RPBE//r2SCAN+rVV10 run on amorphous Al₂O₃ with 7.2 F/nm², reaction Al* + pyridine(g) → Al(py)* (py = pyridine) at a top Al atom (originally bonded to 2 O and 2 F), 1.11 nm² slab cell (remark: not checked against measurements; one patch of a glass that a learned potential made; the surface is metastable, as it has a lower form) finished: ΔE of ligand uptake = -0.96 eV
HSE06-D3(BJ)//r2SCAN+rVV10 run on amorphous HfO₂ with 6.7 F/nm², reaction Hf* + F* + SiI4(g) → HfI* + SiFI3(g) at a top Hf atom (originally bonded to 5 F and 1 O), 1.19 nm² slab cell (remark: not checked against measurements; one patch of a glass that a learned potential made; the surface is metastable, as it has a lower form) finished: ΔE of ligand uptake = -0.39 eV
r2SCAN+rVV10 run on α-AlF₃(01-12), 5c site, reaction AlBr2* + F* + HBr(g) → AlBr3* + HF(g) at a top Al atom (originally bonded to 5 F), 1.92 nm² slab cell (remark: not checked against measurements; a state may be metastable) finished: ΔE of ligand uptake = 1.92 eV
RPBE//r2SCAN+rVV10 run on fluorinated β-Ga₂O₃(010) with 11.6 F/nm², reaction Ga* + F* + SiH4(g) → GaH* + SiH3F(g) at a top Ga atom (originally bonded to 3 F and 2 O), 1.37 nm² slab cell (remark: not checked against measurements; a state may be metastable; the surface is metastable, as it has a lower form) finished: ΔE of ligand uptake = -0.82 eV
RPBE//r2SCAN+rVV10 run on fluorinated monoclinic HfO2(-111), with 18.3 F per nm², reaction Hf(OCH3)3* + F* + CH3OH(g) → Hf(OCH3)4* + HF(g) at a top Hf atom (originally bonded to already come out onto the surface, 6.3 Å from its site, and has 6 F), in a rebuilt form of the surface, 1.31 nm² cell (remark: not checked against measurements; includes a rearrangement of the surface; the surface has many rebuilt forms, and lower ones may exist; the surface is metastable, as it has a lower form) finished: ΔE of ligand uptake = 0.76 eV
HSE06-D3(BJ)//r2SCAN+rVV10 run on HfF4(100) with one added HfF4 unit, reaction HfCl3* + F* + SiCl4(g) → HfCl4* + SiFCl3(g) at the added Hf atom (originally bonded to 6 F), 1.52 nm² cell (remark: not checked against measurements; a state may be metastable) finished: ΔE of ligand uptake = -0.15 eV
rev-vdW-DF2//r2SCAN+rVV10 run on clean wurtzite ZnO(10-10) surface, reaction ZnCl2(PEt3)* + PEt3(g) → ZnCl2(PEt3)2* at a top Zn atom (originally bonded to 3 O), 1.34 nm² slab cell (remark: not checked against measurements; a state may be metastable) finished: ΔE of ligand uptake = -1.13 eV